DFT-r2SCAN predicts that Th<sub>2</sub>PtP<sub>2</sub> (P6<sub>3</sub>/mmc) has a mean Bader charge (Th) of 1.89 e, a mean Bader charge (Pt) of -1.09 e and a mean Bader charge (P) of -1.35 e. DFT-r2SCAN predicts that Sc<sub>4</sub>C<sub>2</sub>SbS (P-6m2) has a mean Bader basin volume (Sc) of 10.2 Å³, a mean Bader basin volume (C) of 18.4 Å³, a mean Bader basin volume (Sb) of 32.4 Å³ and a mean Bader basin volume (S) of 23.4 Å³. r2SCAN+rVV10 predicts that Cs2PbCd2Te4 (C2/m) has a volume of 38.2 Å³ per atom. r2SCAN+U predicts that Mo<sub>2</sub>O<sub>2</sub>(PO<sub>4</sub>)(P<sub>2</sub>O<sub>7</sub>) (P2<sub>1</sub>/c) has a hole mass (along c) of 1.6 m_e. r2SCAN+rVV10 gives C<sub>2</sub>H<sub>6</sub>CsNO<sub>4</sub>S<sub>2</sub> (P2<sub>1</sub>/c) an energy above hull of 210 meV/atom, a cohesive energy of 4.02 eV/atom and a density of 2.52 g/cm³. DFT-r2SCAN gives V<sub>2</sub>IrN (R3m) a unscreened plasma energy of free electrons of 4.65 eV, a least unscreened plasma energy over polarisations of 3.33 eV, a lowest plasmon of 12.91 eV, a sunlight absorbed by an opaque piece of 34 %, a daylight through a 10 nm film of 10 % and a width of hyperbolic range of 0.00 eV. DFT-HSE06 gives CaBi<sub>2</sub>O<sub>4</sub> (R3m) a calculated band gap of 2.32 eV. DFT-r2SCAN gives La<sub>2</sub>GaSn<sub>2</sub> (C2/m) a unscreened plasma energy of free electrons of 1.54 eV, a least unscreened plasma energy over polarisations of 1.28 eV, a lowest plasmon of 12.95 eV, a sunlight absorbed by an opaque piece of 49 %, a daylight through a 10 nm film of 23 % and a width of hyperbolic range of 0.00 eV.